Simulation summary

r²SCAN predicts that LaCuZnAs2 (space group P3m1) has a B0 of 80 GPa.
r²SCAN+rVV10 predicts that YCa6Se8 (space group Fm-3m) has a B0 of 46 GPa.
r²SCAN gives FeIrAl2 (space group Fm-3m) a B0 of 186 GPa.
r²SCAN gives Rh3PdGe4 (space group Pm) a B0 of 166 GPa.